Formula	Space group	Case	measured	Functional	Remark	Result
D022 vanadium trialuminide	I4/mmm	(100) face, film 7.5 angstroms in thickness	-	DFT (PBEsol)	-	magnetic moment per atom 0.1 μB/atom
orthorhombic manganese germanium nitride	-	-	ordered moment 3.5 μB (for Mn, 298 K)	SOGGA11	-	largest atomic spin magnetic moment 4.050 μ_B
orthorhombic Pd6AuIn5	Immm	-	-	DFT (PBEsol)	-	electronic density of states near the Fermi level (within about 0.4 eV) 0.365 states/eV per atom
monoclinic In6N2P3Sb	Pm	Te incorporated on the P sublattice (site 2 of 3), 1/6 substitution	-	r2SCAN meta-GGA	-	ΔE_sub 0.3 eV
FeAu4	-	film with its surfaces parallel to the (101) planes, ~8 Å thick ({551} of the parent cubic lattice), outermost Au replaced by Cu	-	HSE06 hybrid DFT	-	electronic density of states near the Fermi level (within about 0.2 eV) 0.281 states/eV per atom; spin polarization near the Fermi level -13.65 %; largest atomic spin magnetic moment 3.429 μ_B
elpasolite Cs2NaUCl6	-	Br incorporated on the Cl sublattice, 1/18 substitution	-	M08-HX	-	calculated largest Eg near the Fermi energy 4.520 eV; total magnetization of the cell 9 μ_B; largest atomic spin magnetic moment 2.930 μ_B
tetragonal TiIrGa5	P4/mmm	-	-	HSE06 hybrid DFT	-	electronic density of states near the Fermi level (within about 0.4 eV) 0.336 states/eV per atom
orthorhombic ZrCoSi	Pnma	(010) face, film 5.7 angstroms in thickness	-	HSE06 hybrid DFT	-	work function φ 4.2 eV
tetragonal titanium aluminide	I4_1/amd	(001) face, film 13.1 angstroms in thickness	-	DFT (PBEsol)	-	electronic density of states near the Fermi level (within about 0.2 eV) 0.823 states/eV per atom
Mg3MoN3	Cmcm	(001) surface, 6.7 Å film	-	HSE06 hybrid DFT	-	electronic density of states near the Fermi level (within about 0.2 eV) 0.152 states/eV per atom
tetragonal V2Ru	I4/mmm	Fe incorporated on the Ru sublattice, 1/9 substitution	-	r²SCAN+rVV10	-	electronic density of states near the Fermi level (within about 0.4 eV) 0.777 states/eV per atom
orthorhombic Zr2AuB2	Cmmm	Hf incorporated on the Zr sublattice, 1/12 substitution	-	HSE06 hybrid DFT	-	ΔE_sub 0.1 eV
rutile VO2	P42/mnm	(110) surface, 12.8 Å film	-	r2SCAN meta-GGA	-	electronic density of states near the Fermi level (within about 0.2 eV) 0.293 states/eV per atom; spin polarization near the Fermi level 100 %; largest atomic spin magnetic moment 1.084 μ_B
CoCuSn4	R-3m	(11-20) surface, 4.4 Å film	-	DFT-LDA	-	work function φ 4.5 eV
Pt3Ag7	-	film with its surfaces parallel to the (110) planes, ~9 Å thick ({111} of the parent cubic lattice), outermost Ag replaced by Hg	-	BEEF-vdW	doubtful	electronic density of states near the Fermi level (within about 0.2 eV) 0.500 states/eV per atom
corundum-type titanium sesquioxide	-	In incorporated on the Ti sublattice, 1/16 substitution	-	vdW-DF-cx	-	electronic density of states near the Fermi level (within about 0.4 eV) 0.561 states/eV per atom